Calculated properties

GaAl3As2Sb2 (space group P3m1) | PBEsol (remark: without LO-TO splitting) | highest phonon wavenumber at q = 0 (without LO–TO splitting): 353 cm^-1
Mg2Y2LuIn (space group P-3m1), (0001) plane strained biaxially by +1.5% | PBEsol (remark: without LO-TO splitting) | highest phonon wavenumber at q = 0 (without LO–TO splitting): 241 cm^-1
Hg2Mg4S3Se3 (space group P3m1) | r2SCAN (remark: without LO-TO splitting) | highest phonon wavenumber at q = 0 (without LO–TO splitting): 385 cm^-1
RuIr5 (space group Cmmm), ε_biax = +3% in the (001) plane, all other strains zero | SevenNet-l3i5 (machine-learned potential) (remark: without LO-TO splitting) | highest phonon wavenumber at q = 0 (without LO–TO splitting): 203 cm^-1
Sc2TeS (space group R3m), (11-20) plane strained biaxially by +2% | PET-OMat-S (machine-learned potential) (remark: without LO-TO splitting) | highest phonon wavenumber at q = 0 (without LO–TO splitting): 317 cm^-1
Sr5Se4Te (space group Immm) | r2SCAN (remark: without LO-TO splitting) | highest phonon wavenumber at q = 0 (without LO–TO splitting): 176 cm^-1
L12 Pd3Ag, (001) plane strained biaxially by -2.25% | HSE06 (remark: without LO-TO splitting) | highest phonon wavenumber at q = 0 (without LO–TO splitting): 219 cm^-1
YScAlN3 (space group P3m1) | PBEsol (remark: without LO-TO splitting) | highest phonon wavenumber at q = 0 (without LO–TO splitting): 660 cm^-1
Ba2AuSi (space group R3m) | PBEsol (remark: without LO-TO splitting) | highest phonon wavenumber at q = 0 (without LO–TO splitting): 239 cm^-1
digallium pentatelluride (space group I4/m), (001) plane strained biaxially by -1.2% | PBEsol (remark: without LO-TO splitting) | highest phonon wavenumber at q = 0 (without LO–TO splitting): 231 cm^-1
BaLa2Se3 (space group P-3m1), +3.6% shear, axes [11-20] and [0001] | HSE06 (remark: without LO-TO splitting) | highest phonon wavenumber at q = 0 (without LO–TO splitting): 195 cm^-1
ScPtPd2 (space group P4/mmm), pressure: 10 GPa | PBEsol (remark: without LO-TO splitting) | highest phonon wavenumber at q = 0 (without LO–TO splitting): 248 cm^-1